Crystal & Case & Functional & Remark & Result \\
\hline
amorphous InGaZnO4 with a low mass density of 4.75 g cm⁻³ & O atom (bonded to 2 Ga and 1 Zn; 2.87 Å from the defect) at an O vacancy holding one H (charge +1; as H on metal; the missing O was bonded to 2 In, 1 Ga and 1 Zn; nearest metals Ga at 2.0 Å, In at 2.0 Å, In at 2.5 Å, Zn at 2.8 Å and Zn at 3.5 Å) & HSE06 on r²SCAN geometries & such values missed their lab check; a learned potential made the glass & quadrupole coupling C_Q of ¹⁷O 5.09 MHz \\
amorphous indium gallium zinc oxide with an atomic ratio of In:Ga:Zn = 3:1:2 & O atom (bonded to 4 In; 2.94 Å from the defect) at an O vacancy (charge 0; the missing O was bonded to 2 In and 1 Ga; nearest metals In at 1.7 Å, In at 1.9 Å, Ga at 2.3 Å, In at 3.3 Å and In at 3.7 Å) & r²SCAN & such values missed their lab check; a learned potential made the glass; it may ionize in a larger cell; the sign means little, as η is near 1 & quadrupole coupling C_Q of ¹⁷O 1.91 MHz; field-gradient asymmetry η 1 \\
amorphous indium gallium zinc oxide with an atomic ratio of In:Ga:Zn = 2:1:1 & O atom (bonded to 2 In and 2 Zn; 2.58 Å from the defect) at an O vacancy (charge +2; the missing O was bonded to 3 In and 1 Zn; nearest metals Zn at 2.1 Å, In at 2.2 Å, In at 2.8 Å, In at 2.9 Å and Ga at 3.1 Å) & r²SCAN & such values missed their lab check; a learned potential made the glass; includes a lasting rearrangement of the glass & quadrupole coupling C_Q of ¹⁷O -1.96 MHz; field-gradient asymmetry η 0.69 \\